First-principles data

OH-terminated amorphous SiO2 (4.1 OH nm⁻²), reaction O-H* + Ru(tmm)(CO)3 → O-Ru(CO)3(tmm·H)* (Ru(tmm)(CO)3 = tricarbonyl(trimethylenemethane)ruthenium) at a full inhibitor layer of (tert-butyl)(dimethylamino)dimethylsilane (bound by SiMe2(tBu)(NMe2) + H* → SiC6H15* + C2H7N; 2.1 per nm²), in-plane cell area 1.45 nm²
functional: ωB97M-V//r2SCAN+rVV10
remark: not checked against measurements; one patch of a glass that a learned potential made; the slab has a lower form
reaction energy (from the separated reactants to the adsorbed products): 0.02 eV